Calculated properties

BaTaS3 (P6_3/mmc) by PBEsol+SOC -> plasma frequency along the a axis 1.8 eV, ωp (E ∥ c) 3.5 eV